First-principles data

According to PET-MAD-S 1.6 (machine-learned potential), Ag1 Fr1 S1 (space group Cmcm, No. 63) has a cell volume per atom of 36.4 A^3/atom.
According to r2SCAN, Ag1 Al2 As1 Te2 (space group I-4m2, No. 119) has an E_form of -0.46 eV atom⁻¹.
According to SevenNet-l3i5 (machine-learned potential), Au1 In1 Ni2 (space group P4/mmm, No. 123) has an elastic stiffness constant C44 of 49.09 GPa, a ν_VRH of 0.376, a polycrystalline longitudinal sound velocity of 3.962 km/s, a vt (polycrystal) of 1.768 km/s and a Debye temperature (elastic) of 240.3 K.
According to r2SCAN, Cd2 Hg1 S3 (space group P3m1, No. 156) has a softest optical mode frequency at q = 0 (negative if unstable) of 25.53 1/cm, a directionally averaged lattice thermal conductivity κL at room temperature of 2.251 W m-1 K-1, a lattice thermal conductivity κ⊥ (normal to c) at room temperature of 2.614 W m-1 K-1, a κL along the c axis at room temperature of 1.525 W m-1 K-1 and a lattice thermal conductivity (κxx + κyy + κzz)/3 at room temperature with one isotope per element of 2.290 W m-1 K-1.
At the GW (G0W0@HSE06) level, Ge2 Si1 (space group P3m1, No. 156) shows a theoretical lowest direct band-gap energy E_dir of 1.694 eV.
At the MACE-MPA-0+D3(BJ) (machine-learned potential) level, S1 Se2 Te1 Zn4 (space group I-42m, No. 121) shows an elastic stiffness constant C44 of 38.92 GPa, a maximum zone-centre vibrational frequency of the computational cell of 295.0 1/cm, a ΔH_mix relative to Zn4Se3Te (I-42m) and Zn4S3Te (I-42m) of -7.053 meV atom⁻¹, a ν_VRH of 0.321, a polycrystalline longitudinal sound velocity of 4.333 km/s and a vt (polycrystal) of 2.227 km/s.
At the BEEF-vdW level, Al5 As6 In1 (space group P-31m, No. 162) (uniaxial strain ∥ [1-100]: -3%) shows a density of states within about 0.4 eV of the Fermi energy of 0.317 states/eV per atom, an E_strain of 3.678 meV atom⁻¹ and a uniaxial tensile stress (negative in compression) of -2.189 GPa.
According to BEEF-vdW, W2IrRu (space group Cmmm) (remark: doubtful) has an avg. Fermi velocity vF of 5.474 10⁵ m/s.
At the LDA level, Ag1 Sb1 Te1 (space group C2/m, No. 12) shows a density of states within about 0.2 eV of the Fermi energy of 0.243 states/eV per atom.
According to r2SCAN, CaSiTeO6 (space group P312) has a cell volume per atom of 11.8 A^3/atom.
According to PBEsol, Ir1 Ni1 Si4 (space group P4/mmm, No. 123) has a cell volume per atom of 14.1 A^3/atom.
According to WC, Al9 La1 Y2 (space group R-3m, No. 166) has a density of states within about 0.4 eV of the Fermi energy of 0.504 states/eV per atom.
At the BLYP level, Al1 In2 N1 Sb2 (space group P3m1, No. 156) (remark: doubtful: it includes the strain energy of another functional's geometry) shows an E_form of 0.01 eV atom⁻¹.
At the r2SCAN level, ordered Cd0.25Zn0.75S (space group Amm2, No. 38) (+0.8% (001) biaxial strain) shows a softest optical mode frequency at q = 0 (negative if unstable) of 52.70 1/cm, a direction-averaged optical dielectric constant of 5.475 and a long-wavelength refractive index n∞ averaged over polarisation directions of 2.340.
At the r2SCAN level, Ca1 Hf1 N2 (space group I41/amd, No. 141) shows a theoretical lowest direct band-gap energy E_dir of 0.530 eV.
According to PBEsol, Cd1 S1 Se3 Te2 Zn5 (space group Cm, No. 8) has a reciprocal of the direction-averaged inverse hole effective mass of 0.240 m_0, a modulus of rigidity (Hill average) of 23.86 GPa, an isotropic Young's modulus in the Voigt–Reuss–Hill (VRH) scheme of 62.93 GPa, a maximum zone-centre vibrational frequency of the computational cell of 298.4 1/cm, a ΔH_mix relative to CdZn5SSe5 (Cm) and CdZn5STe5 (Cm) of 11.19 meV atom⁻¹ and a ν_VRH of 0.319.
According to r2SCAN+D3(BJ)-ATM, Br6 K2 Li1 Sc1 (space group I4/m, No. 87) has a direction-averaged optical dielectric constant of 3.239, a long-wavelength refractive index n∞ averaged over polarisation directions of 1.800 and a linear birefringence (e-ray index minus o-ray index) of -0.006.
At the WC level, Sn1 Y1 Zr1 (space group P4/nmm, No. 129) (fixed YZrBi cell) shows a density of states within about 0.2 eV of the Fermi energy of 0.848 states/eV per atom.
At the PET-OMAD-S (machine-learned potential) level, zinc-blende AlAs (space group F-43m, No. 216) shows a bulk modulus B0 of 68 GPa. Measurements on it find a bulk modulus of 77 GPa (zincblende).
According to HSE06, Cl2 Li5 N1 (space group R-3m, No. 166) (remark: doubtful: it includes the strain energy of another functional's geometry) has an E_form of -1.18 eV atom⁻¹.
According to optB88-vdW, Co3 Ni5 (space group P2/m, No. 10) has a magnetic moment per atom of 0.99 μ_B/atom.
At the rVV10 level, As1 O1 S2 Sb1 (space group Cmc21, No. 36) (remark: doubtful: the cell and its end members may not have kept one structure) shows a ΔH_mix relative to As2OS2 (Cmc21) and Sb2OS2 (Cmc21) of 3.055 meV atom⁻¹.
According to MACE-MPA-0 (machine-learned potential), Cs6 O1 Te2 (space group P-3m1, No. 164) has a bulk modulus B0 of 12 GPa.
At the PBEsol level, MoC (space group Cmcm) shows a cell volume per atom of 10.8 A^3/atom.
At the PBEsol level, O4 V1 Y1 (space group P2/c, No. 13) (remark: doubtful: it relaxed to a cell whose proportions differ from the given one's by over 8%) shows a modulus of rigidity (Hill average) of 56.83 GPa, an isotropic Young's modulus in the Voigt–Reuss–Hill (VRH) scheme of 151.6 GPa, a ν_VRH of 0.334, a polycrystalline longitudinal sound velocity of 6.811 km/s and a vt (polycrystal) of 3.403 km/s. In the lab, O4 V1 Y1 (I41/amd) shows a Young's modulus of 133 GPa and a Poisson's ratio of 0.33 (single crystal, Nd-doped).
According to LC-ωPBE, K3 Na2 P2 Rb1 (space group P3m1, No. 156) (remark: without LO-TO splitting) has a highest phonon wavenumber at q = 0 (without LO–TO splitting) of 207 1/cm.
According to PBEsol, Mn2CoAl (space group F-43m) (-0.5% uniaxial strain along [001]) (remark: doubtful) has a max. atomic spin moment ms of 2.393 Bohr magnetons, an E_strain of 0.171 meV atom⁻¹ and a uniaxial tensile stress (negative in compression) of -0.993 GPa.
According to N12-SX, Ca6Te2Se3 (space group C2/m) has a theoretical VBM–CBM gap of 0.94 eV.
According to r2SCAN, Cu2 In1 Sb2 (space group P-3m1, No. 164) has a ρλ figure of merit for c-axis transport of 18.65 10⁻¹⁶ Ω m².
At the PET-OMAD-S (machine-learned potential) level, N2 Sc1 Zr1 (space group P4/mmm, No. 123) (-1.5% [110] uniaxial strain, lateral dimensions fixed) (remark: without LO-TO splitting) shows a highest phonon wavenumber at q = 0 (without LO–TO splitting) of 570 1/cm.
According to PBEsol, Al1 Nb4 (space group I4/m, No. 87) has a softest optical mode frequency at q = 0 (negative if unstable) of 116.6 1/cm.
At the HSE06 level, pyroxene-type BiGaO3 (+1.5% (010) biaxial strain) shows a theoretical lowest direct band-gap energy E_dir of 3.106 eV.